| formula | system | method | remark | Bader net atomic charge (NAC) of Sn [e] | total Bader charge of the ligands [e] | outward displacement of the Sn atom [Å] | shortest tin–surface bond length [Å] | remaining surface coordination of the Sn atom, ligands excluded |
|---|---|---|---|---|---|---|---|---|
| (001) facet of SnF4 | top Sn atom (originally bonded to 6 F) carrying 2 NH2 (the surface has 2 F fewer), periodic surface cell, 1.65 nm² in area | r2SCAN+rVV10 | - | 2.66 | -0.82 | 0.20 | 2.10 | 2 |
| fluorinated rutile SnO2(110), with 9.3 F per nm² | top Sn atom (originally bonded to 5 O and 1 F) carrying 2 dmae (the surface has 2 F fewer; dmae = 2-dimethylaminoethoxide), 1.29 nm² cell | r2SCAN+rVV10 | a ligand is more a radical than an anion; a state may be metastable; its electronic state is in doubt; sensitive to the slab's thickness | 2.54 | -0.43 | 0.64 | 2.14 | 4 |